Compound	System	Method	Result
gaseous Cu(acac)(NCMe)	name: (acetonitrile)(acetylacetonato)copper	ωB97M-V without VV10//ωB97X-D3(BJ)	electric dipole moment 6.50 D
gaseous TiCp2(OiPr)2	-	PBE0-D3(BJ)	molecular dipole moment 0.56 D; highest occupied molecular orbital (HOMO) energy -6.11 eV; theoretical HOMO–LUMO gap 5.25 eV; E_ZPVE 962.5 kJ/mol; standard entropy S° at 298 K 603 J/(mol K); harmonic ν̃ of the most intense IR band 822 cm⁻¹
gaseous SiI(OMe)2	name: iododimethoxosilicon	ωB97M-V without VV10//ωB97X-D3(BJ)	electric dipole moment 0.80 D
gaseous Si(CH3)3(Si(OH)3)	-	ωB97X-D3(BJ)	electric dipole moment 1.28 D